Sc3La2 (R-3m) / HSE06 hybrid DFT / density of electronic states g(E) within roughly 0.4 eV on either side of the Fermi level 1.028 states/eV per atom
Pb2Sn2SSe3 (P4mm), (110) surface, 9.0 Å film / HSE06 hybrid DFT / calculated E_gap 0.95 eV
alpha-V2Cu3O8, Be-for-Cu substitution (Be_{Cu}) (5-fold site), substituted fraction x = 1/6 / r2SCAN meta-GGA (remark: doubtful) / ΔE_sub -3.34 eV
CaSrSi (F-43m), neutral Sr-site vacancy (V_{Sr}), 24-site supercell, all Δμ = 0 relative to the elemental phases / r2SCAN meta-GGA / ΔEf 3.07 eV
MoW4S6Te4, Br-for-S substitution (Br_{S}) (site 2 of 6) in a sheet, substituted fraction x = 1/18 / HSE06 hybrid DFT (remark: doubtful) / CBM depth below vacuum 3.56 eV
GaNaK2H6 (Fm-3m) / HSE12s / calculated E_gap 2.07 eV
Mo4TaTi (Cmmm) / PET-OMat-S (machine-learned potential) (remark: without LO-TO splitting) / highest-frequency Γ mode without LO–TO splitting 261 cm-1
AlGa2As3 (C2), Ge-for-As substitution (Ge_{As}) (site 2 of 3), substituted fraction x = 1/24 / WC (remark: doubtful: it includes the strain energy of another functional's geometry) / ΔE_sub 1.29 eV
TiAu2Al (Fm-3m), (110) surface, 6.8 Å film / MACE-MPA-0 (machine-learned potential) / surface energy per unit area 1.08 J m-2
Ga3Rh2RuSc3 (P-62m), (10-10) surface, 12.6 Å thin film / BEEF-vdW (remark: doubtful: it includes the strain energy of another functional's geometry) / surface energy per unit area 1.59 J m-2
Cd5B3O9Cl (Cm), neutral Cd-site vacancy (V_{Cd}) (next to 2 Cl and 4 O), 36 atoms per supercell / r2SCAN meta-GGA / net spin magnetization integrated over the cell 2 μB / largest on-site spin moment 0.137 μB
FeRuLa2Si4 (Amm2), neutral Fe on the Si site (Fe_{Si}) (site 2 of 4), 32 atoms per supercell / OFR2 / density of electronic states g(E) within roughly 0.4 eV on either side of the Fermi level 0.607 states/eV per atom / spin polarisation in the vicinity of the Fermi level -9.44 % / net spin magnetization integrated over the cell 4.848 μB / largest on-site spin moment 2.227 μB
Al3PtMg3Ge2 (P-62m), Sb-for-Ge substitution (Sb_{Ge}), substituted fraction x = 1/6 / PET-OMat-S (machine-learned potential) / ΔE_sub 0.21 eV
Bi5Sb7 (Cm), (010) surface, 13.2 Å thin film / HSE06 hybrid DFT (remark: doubtful: the cells may differ in a second way, such as a distortion that only some of them made, so their differences needn't come from the stated change) / ionisation energy 4.45 eV
AlPtSc (Pnma) / DFT-LDA / density of electronic states g(E) within roughly 0.4 eV on either side of the Fermi level 0.542 states/eV per atom
Hg2MgTe3 (Cc), (010) surface, 20.6 Å thin film / GGA-PBEsol / ionisation energy 5.08 eV